* tetragonal GeS2 [No. 122]: r²SCAN+rVV10 net moment 0.00 μB per atom
* ordered Cs0.5Na0.5Sn0.25Si2.75As2.5P0.5 [No. 1]: r2SCAN net moment 0.00 μB per atom
* Cs2CuSbSe4 [Fddd]: r²SCAN+rVV10 net moment 0.00 μB per atom
* copper niobium oxide (CuNbO3) [No. 12]: r²SCAN+U net moment 0.00 μB per atom
* iron aluminum molybdenum oxide (FeAl7Mo8O24) [No. 6]: r²SCAN+U net moment 0.00 μB per atom
* zirconium iridium silicide (ZrIrSi) [No. 62]: PBEsol net moment 0.00 μB per atom
* Nb3O4N2 [No. 86]: r2SCAN net moment 0.00 μB per atom
* Y3ZrTiSn3 intermetallic [No. 188]: r2SCAN net moment 0.34 μB per atom
* beryllium phosphide (BeP2) [No. 15]: r2SCAN net moment 0.00 μB per atom
* MgGaIO6 [P321]: r2SCAN net moment 0.00 μB per atom
* half-Heusler TiPtGe [F-43m]: r²SCAN+rVV10 net moment 0.00 μB per atom
* Li11AuMo6O24 [P1]: HSE06 net moment 0.00 μB per atom
* BaCaY2F10 [Cc]: r²SCAN+rVV10 net moment 0.00 μB per atom
* strontium indium arsenide (SrIn2As2) [No. 194]: r²SCAN+rVV10 net moment 0.00 μB per atom
* Be3Zn4Ge3O12S [No. 218]: r2SCAN net moment 0.00 μB per atom
* Nb18N19 [Pmm2]: r2SCAN net moment 0.00 μB per atom